Computed values

DFT-HSE06 run on chalcopyrite CuGaTe2, Ni atom occupying a Cu lattice site finished: trap level Et − Ev (0/-) = 1.35 eV, trap depth Ec − Et (0/-) = 0.04 eV
DFT-HSE06 run on 2H-MoS2, Si atom occupying a Mo lattice site finished: trap level Et − Ev (0/-) = 0.33 eV, trap depth Ec − Et (0/-) = 1.12 eV, trap level Et − Ev (-/2-) = 0.84 eV, trap depth Ec − Et (-/2-) = 0.61 eV